DFT results

| formula | symmetry | case | functional | result |
|---|---|---|---|---|
| cubic ZrNbF6 | Fm-3m | - | constrained RPA (on PBEsol's bands without spin) | constrained-RPA on-site interaction U for the frontier d manifold 3.2 eV; intra-atomic exchange parameter J_cRPA for the frontier d states 0.32 eV; cRPA U/W ratio of the frontier d bands 4.87; ratio of the intersite electron-transfer energy cost to the hopping-induced orbital broadening 5.30 |
| beta-potassium tetrafluoroargentate(II) | - | - | constrained RPA (on PBEsol's bands without spin) | constrained-RPA on-site interaction U for the frontier d manifold 4.6 eV; cRPA U/W ratio of the frontier d bands 32.05; ratio of the intersite electron-transfer energy cost to the hopping-induced orbital broadening 40.99 |
| orthorhombic vanadium oxydichloride | Imm2 | - | constrained RPA (on PBEsol's bands without spin) | constrained-RPA on-site interaction U for the frontier d manifold 3.6 eV; intra-atomic exchange parameter J_cRPA for the frontier d states 0.34 eV; cRPA U/W ratio of the frontier d bands 0.79; ratio of the intersite electron-transfer energy cost to the hopping-induced orbital broadening 2.32 |
| monoclinic Cu(OH)Cl | P2_1/c | bands: r2scan | constrained RPA (on r2SCAN's bands without spin) | constrained-RPA on-site interaction U for the frontier d manifold 3.7 eV; intra-atomic exchange parameter J_cRPA for the frontier d states 0.42 eV; cRPA U/W ratio of the frontier d bands 2.59; ratio of the intersite electron-transfer energy cost to the hopping-induced orbital broadening 3.20 |
| monoclinic CuSbF5 | P2_1 | - | constrained RPA (on PBEsol's bands without spin) | constrained-RPA on-site interaction U for the frontier d manifold 3.2 eV; cRPA U/W ratio of the frontier d bands 2.38; ratio of the intersite electron-transfer energy cost to the hopping-induced orbital broadening 2.29 |
| V2O4·H2O | Fmm2 | bands: r2scan | constrained RPA (on r2SCAN's bands without spin) | constrained-RPA on-site interaction U for the frontier d manifold 4.7 eV; cRPA U/W ratio of the frontier d bands 2.98; ratio of the intersite electron-transfer energy cost to the hopping-induced orbital broadening 3.21 |